{"formula": "silicon (Si)", "sg": "Fd-3m, cubic", "case": "ordered substitutional alloy with Sb occupying 1/16 of the Si sites, Si15Sb (F-43m), uncharged cell, pure shear stress on (111) along [11-2], other stresses zero", "xc": "HSE06 on r2SCAN geometries", "remark": "not checked against measurements; another distortion may set in much earlier; earlier instabilities weren't tested", "ideal shear strength (estimated at the r2SCAN peak strain) [GPa]": 8.02}
{"formula": "cubic tantalum nitride (TaN)", "sg": "Fm-3m, cubic", "case": "(001)[110] shear loading, all other σij = 0", "xc": "r2SCAN", "remark": "this method missed its lab check; in r2SCAN the structure is unstable, or nearly so, even before it's strained; another distortion may set in much earlier; earlier instabilities weren't tested", "ideal shear strength (ISS) taken as the first peak in true stress [GPa]": 26.7, "ratio of ideal shear strength to shear modulus": 0.590}
{"formula": "AlN", "sg": "P63mc", "case": "ordered alloy with C on 1 of 8 Al sites, wurtzite structure, neutral Al7CN8 cell of symmetry P3m1, in shear on (10-10) along [-12-10], other stresses relaxed", "xc": "HSE06 on r2SCAN geometries", "remark": "not checked against measurements; earlier instabilities weren't tested", "ideal shear strength (estimated at the r2SCAN peak strain) [GPa]": 18.3}
{"formula": "MoSi2", "sg": "I4/mmm", "case": "C11b structure, in shear on (011) along [100], other stresses relaxed", "xc": "PBEsol", "remark": "the same calculation in r2SCAN missed its lab check; in r2SCAN an instability sets in before the peak", "ideal shear strength (ISS) taken as the first peak in true stress [GPa]": 27.6}
{"formula": "cubic indium phosphide (InP)", "sg": "F-43m, cubic", "case": "(111)[11-2] shear superimposed on a constant hydrostatic tensile stress of 2 GPa, other stress components relaxed, stress and strain relative to the hydrostatic state", "xc": "RPBE", "remark": "not checked against measurements; another distortion may set in much earlier", "ideal shear strength (ISS) taken as the first peak in true stress [GPa]": 4.76, "engineering shear strain at peak shear stress [%]": 42}
{"formula": "trigonal silica (SiO2)", "sg": "P3_121, trigonal", "case": "α-quartz type, relaxed shear deformation along [-12-10] on (0001)", "xc": "PBEsol", "remark": "the same calculation in r2SCAN missed its lab check; the structure may change to another form before the highest stress; the functionals may not fail in the same way; the indices depend on the axes' setting, which may be turned 180° about c from the usual one; in r2SCAN an instability sets in before the peak", "ideal shear strength (ISS) taken as the first peak in true stress [GPa]": 11.6}
{"formula": "cubic germanium (Ge)", "sg": "Fd-3m, cubic", "case": "(110)[001] shear loading, all other σij = 0", "xc": "r2SCAN", "remark": "this method missed its lab check", "ideal shear strength (ISS) taken as the first peak in true stress [GPa]": 12.7, "ratio of ideal shear strength to shear modulus": 0.190}
{"formula": "cubic aluminum (Al)", "sg": "Fm-3m, cubic", "case": "shear plane (111), shear direction [11-2], constant isotropic confining pressure 8 GPa, all other stresses relaxed, stress and strain zeroed after pressurization", "xc": "RPBE", "remark": "not checked against measurements; in r2SCAN an instability sets in before the peak", "ideal shear strength (ISS) taken as the first peak in true stress [GPa]": 4.34, "engineering shear strain at peak shear stress [%]": 19}
{"formula": "hexagonal silicon nitride (Si3N4)", "sg": "P6_3/m, hexagonal", "case": "β-Si3N4 structure, (0001)[-12-10] shear, other stress components relaxed", "xc": "PBEsol", "remark": "the same calculation in r2SCAN missed its lab check; the crystal gives way abruptly", "ideal shear strength (ISS) taken as the first peak in true stress [GPa]": 23.7}
{"formula": "cubic copper (Cu)", "sg": "Fm-3m, cubic", "case": "(111)[11-2] shear superimposed on a constant hydrostatic tensile stress of 2 GPa, other stress components relaxed, stress and strain relative to the hydrostatic state", "xc": "RPBE", "remark": "not checked against measurements", "ideal shear strength (ISS) taken as the first peak in true stress [GPa]": 1.89, "engineering shear strain at peak shear stress [%]": 14}
{"formula": "monoclinic hafnium oxide (HfO2)", "sg": "P2_1/c, monoclinic", "case": "baddeleyite structure, a < b < c, β = 100°, (011)[-100] shear, all other stress components relaxed", "xc": "RPBE", "remark": "the same calculation in r2SCAN missed its lab check; the functionals may not fail in the same way; the crystal gives way abruptly", "ideal shear strength (ISS) taken as the first peak in true stress [GPa]": 8.35}
{"formula": "cubic ruthenium aluminide (RuAl)", "sg": "Pm-3m, cubic", "case": "(110)[1-11] shear loading, all other σij = 0", "xc": "PBEsol", "remark": "the same calculation in r2SCAN missed its lab check; in r2SCAN an instability sets in before the peak", "ideal shear strength (ISS) taken as the first peak in true stress [GPa]": 17.9}
{"formula": "cubic gallium arsenide (GaAs)", "sg": "F-43m, cubic", "case": "(111)[11-2] shear loading, all other σij = 0", "xc": "HSE06 on r2SCAN geometries", "remark": "the same calculation in r2SCAN missed its lab check; a rough estimate, from a coarse k-mesh", "ideal shear strength (estimated at the r2SCAN peak strain) [GPa]": 7.05}
{"formula": "rhombohedral lithium niobate (LiNbO3)", "sg": "R3c, rhombohedral", "case": "LiNbO3-type phase, under pure shear stress on (0001) along [-1100]", "xc": "r2SCAN", "remark": "this method missed its lab check", "ideal shear strength (ISS) taken as the first peak in true stress [GPa]": 10.9, "ratio of ideal shear strength to shear modulus": 0.185}
{"formula": "trigonal lanthanum oxide (La2O3)", "sg": "P-3m1, trigonal", "case": "A-type structure, in shear on (0001) along [-12-10], other stresses relaxed", "xc": "r2SCAN", "remark": "this method missed its lab check; another distortion may set in much earlier; the structure may change to another form before the highest stress; the functionals may not fail in the same way; the indices depend on the axes' setting, which may be turned 180° about c from the usual one", "ideal shear strength (ISS) taken as the first peak in true stress [GPa]": 5.61, "ratio of ideal shear strength to shear modulus": 0.141}
{"formula": "cubic platinum (Pt)", "sg": "Fm-3m, cubic", "case": "(001)[110] shear loading, all other σij = 0", "xc": "PBEsol", "remark": "the same calculation in r2SCAN missed its lab check; sensitive to the electronic smearing; in r2SCAN an instability sets in before the peak", "ideal shear strength (ISS) taken as the first peak in true stress [GPa]": 6.14}
{"formula": "gallium nitride (GaN)", "sg": "P6_3mc, hexagonal", "case": "ordered substitutional alloy with Cd occupying 1/8 of the Ga sites, wurtzite phase, neutral Ga7CdN8 cell with P3m1 symmetry, sheared on the (10-10) plane in the [-12-10] direction, all other stresses relaxed to zero", "xc": "r2SCAN", "remark": "not checked against measurements; run without spin, though a magnetic state lies lower at the highest stress; earlier instabilities weren't tested", "ideal shear strength (ISS) taken as the first peak in true stress [GPa]": 15.6, "engineering shear strain at peak shear stress [%]": 24.5, "ideal shear strength change (τ_alloy − τ_host)/τ_host [%]": -24.5}
{"formula": "cubic nickel monoaluminide (NiAl)", "sg": "Pm-3m, cubic", "case": "shear plane (110), shear direction [001], constant isotropic confining pressure 8 GPa, all other stresses relaxed, stress and strain zeroed after pressurization", "xc": "r2SCAN", "remark": "not checked against measurements; in r2SCAN an instability sets in before the peak", "ideal shear strength (ISS) taken as the first peak in true stress [GPa]": 21.6, "engineering shear strain at peak shear stress [%]": 24.5}
{"formula": "C", "sg": "P63/mmc", "case": "graphitic structure, in shear on (0001) along [1-100], other stresses relaxed", "xc": "rev-vdW-DF2", "remark": "the same calculation in r2SCAN+rVV10 missed its lab check; so low a stress is rough, and there may be a later peak", "ideal shear strength (ISS) taken as the first peak in true stress [GPa]": 0.21}
{"formula": "hexagonal ruthenium (Ru)", "sg": "P6_3/mmc, hexagonal", "case": "(10-10)[-12-10] shear loading, all other σij = 0", "xc": "PBEsol", "remark": "the same calculation in r2SCAN missed its lab check; in r2SCAN an instability sets in before the peak", "ideal shear strength (ISS) taken as the first peak in true stress [GPa]": 24.6}
{"formula": "CoSi2", "sg": "Fm-3m", "case": "fluorite-type structure, under a constant hydrostatic pressure of 8 GPa, in shear on (001) along [110], other stresses relaxed, stress and strain counted from the hydrostatic state", "xc": "RPBE", "remark": "not checked against measurements; the structure may change to another form before the highest stress; in r2SCAN an instability sets in before the peak", "ideal shear strength (ISS) taken as the first peak in true stress [GPa]": 25.2, "engineering shear strain at peak shear stress [%]": 35}
{"formula": "cubic molybdenum (Mo)", "sg": "Im-3m, cubic", "case": "(110)[001] shear loading, all other σij = 0", "xc": "PBEsol", "remark": "the same calculation in r2SCAN missed its lab check", "ideal shear strength (ISS) taken as the first peak in true stress [GPa]": 22.6}
{"formula": "hexagonal zirconium diboride (ZrB2)", "sg": "P6/mmm, hexagonal", "case": "AlB2-type phase, under pure shear stress on (11-22) along [11-2-3]", "xc": "r2SCAN", "remark": "this method missed its lab check; in r2SCAN an instability sets in before the peak", "ideal shear strength (ISS) taken as the first peak in true stress [GPa]": 46.5, "ratio of ideal shear strength to shear modulus": 0.248}
{"formula": "tetragonal tungsten disilicide (WSi2)", "sg": "I4/mmm, tetragonal", "case": "C11b structure, (110)[1-11] shear, all other stress components relaxed", "xc": "r2SCAN", "remark": "this method missed its lab check", "ideal shear strength (ISS) taken as the first peak in true stress [GPa]": 30.7, "ratio of ideal shear strength to shear modulus": 0.149}
{"formula": "W", "sg": "Im-3m", "case": "in shear on (001) along [100], other stresses relaxed", "xc": "RPBE", "remark": "the same calculation in r2SCAN missed its lab check", "ideal shear strength (ISS) taken as the first peak in true stress [GPa]": 26.9}
{"formula": "hexagonal zinc oxide (ZnO)", "sg": "P6_3mc, hexagonal", "case": "wurtzite, (10-10)[-12-10] shear, all other stress components relaxed", "xc": "r2SCAN", "remark": "this method missed its lab check", "ideal shear strength (ISS) taken as the first peak in true stress [GPa]": 6.84, "ratio of ideal shear strength to shear modulus": 0.167}
{"formula": "MgO", "sg": "Fm-3m", "case": "in shear on (111) along [1-10], other stresses relaxed", "xc": "HSE06 on r2SCAN geometries", "remark": "the same calculation in r2SCAN missed its lab check; in r2SCAN an instability sets in before the peak", "ideal shear strength (estimated at the r2SCAN peak strain) [GPa]": 18.5}
{"formula": "LiTaO3", "sg": "R3c", "case": "LiNbO3-type structure, in shear on (01-12) along [0-111], other stresses relaxed", "xc": "HSE06 on r2SCAN geometries", "remark": "the same calculation in r2SCAN missed its lab check", "ideal shear strength (estimated at the r2SCAN peak strain) [GPa]": 13.1}
{"formula": "cubic strontium titanate (SrTiO3)", "sg": "Pm-3m, cubic", "case": "cubic perovskite, (001)[100] shear, remaining stress components relaxed", "xc": "RPBE", "remark": "the same calculation in r2SCAN missed its lab check; in r2SCAN the structure is unstable, or nearly so, even before it's strained; earlier instabilities weren't tested", "ideal shear strength (ISS) taken as the first peak in true stress [GPa]": 26.2}
{"formula": "monoclinic gallium oxide (Ga2O3)", "sg": "C2/m, monoclinic", "case": "β-Ga₂O₃ prototype, setting b < c < a, β = 104°, shear in the (001)[010] slip system, other σij = 0", "xc": "r2SCAN", "remark": "this method missed its lab check", "ideal shear strength (ISS) taken as the first peak in true stress [GPa]": 3.84, "ratio of ideal shear strength to shear modulus": 0.075}
{"formula": "tetragonal barium titanate (BaTiO3)", "sg": "P4mm, tetragonal", "case": "tetragonal perovskite structure, in shear on (010) along [100], other stresses relaxed", "xc": "PBEsol", "remark": "the same calculation in r2SCAN missed its lab check; in r2SCAN the structure is unstable, or nearly so, even before it's strained; earlier instabilities weren't tested", "ideal shear strength (ISS) taken as the first peak in true stress [GPa]": 26.7}